{"formula": "ZrTa3AlSn", "sg": "Amm2", "case": "2 + 2 superlattice", "xc": "r2SCAN meta-GGA", "density of electronic states g(E) within roughly 0.4 eV on either side of the Fermi level [states/eV per atom]": 0.604}
{"formula": "CaLaTe₂", "sg": "P4/mmm", "xc": "MVS", "density of electronic states g(E) within roughly 0.4 eV on either side of the Fermi level [states/eV per atom]": 0.410}